When a free-standing (101) film of 4 cation layers cut from anatase (I41/amd) TiO2 (2×1 cell, with 5 H2O taken up on each face per 39 Å² cell) is calculated with one-shot HSE06 on r2SCAN+rVV10 orbitals and geometries (remark: not checked against measurements; these methods wrongly put other TiO2 phases below rutile), the energy relative to the bulk rutile (P42/mnm) phase and free H2O at 0 K is -306.8 meV per cation and the energy of the crystal that it was cut from relative to the bulk rutile (P42/mnm) phase is -90.5 meV per cation.
We ran HSE06 hybrid DFT on a-InGaZnO₄ (cooled at 270 K/ps) with interstitial H (mean over samples) (remark: a learned potential made the glass; the activation energy is too high, to judge by measurements) and found that its long-range migration barrier from the deepest site (charge +1) is 1.38 eV.